First-principles data

1. elementary step MoCl4(ads) + SiI3(ads) → MoCl3(ads) + SiClI3(ads) on Si-terminated hexagonal MoSi2(10-11): RPBE//rev-vdW-DF2 (remark: the surface itself rearranges; an adsorbate has partly split; a lower path, on which other bonds change too, may exist) E_TS − E_IS, with the reactants adsorbed separately as the initial state 1.25 eV
2. reaction Ti(CH3)Cl3* + Si* → Ti(CH3)Cl2* + SiCl* on Si-terminated C54-TiSi2(111) precovered with 8.8 Si per nm², A = 1.36 nm²: r2SCAN+rVV10//rev-vdW-DF2 (remark: the same calculation in rev-vdW-DF2 missed its lab check on clean surfaces' barriers; the barrier may be too low, as DFT didn't follow the whole path; DFT didn't follow the whole path) E_TS − E_IS, with the reactants adsorbed separately as the initial state 0.29 eV